DFT results

1. Ca3Mg7Pd4 (C2/m): r2SCAN+rVV10 B$_0$ 55 GPa
2. RbZnCl$_3$ (P2$_1$): DFT (r2SCAN) B$_0$ 11 GPa
3. MgCdTeSe (R3m): r2SCAN+rVV10 B$_0$ 45 GPa
4. TcAs4 (P-1): DFT (r2SCAN) B$_0$ 117 GPa
5. SrMg$_6$Al$_2$ (P4/mmm): r2SCAN+rVV10 B$_0$ 41 GPa
6. ScMo (P4/nmm): DFT (r2SCAN) B$_0$ 100 GPa
7. MnPt$_3$ (I4/mmm): DFT (r2SCAN) B$_0$ 219 GPa
8. CdInPS (I2$_1$2$_1$2$_1$): DFT (r2SCAN) B$_0$ 62 GPa